Simulation summary

Q: What does r2SCAN with semicore states give for an O atom (bonded to 1 In, 1 Ga and 2 Zn at 1.87 to 2.21 Å) in underdense amorphous InGaZnO4 of density 5.53 g/cm³ (undefected host, quenched structure no. 4) (remark: such values missed their lab check; a learned potential made the glass)?
A: The quadrupole coupling C_Q of ¹⁷O is -2.01 MHz.

Task: estimate the r2SCAN result for an O atom (bonded to 1 In and 3 Zn; 3.97 Å from the defect) at an O vacancy (charge 0; the missing O was bonded to 1 In, 1 Ga and 1 Zn; nearest metals Ga at 1.4 Å, In at 1.8 Å, Zn at 2.5 Å, In at 3.5 Å and In at 3.5 Å) in amorphous multicomponent oxide with In, Ga and Zn cations in a mole ratio of 1:1:4 (remark: such values missed their lab check; a learned potential made the glass).
Answer: quadrupole coupling C_Q of ¹⁷O -2.61 MHz and field-gradient asymmetry η 0.72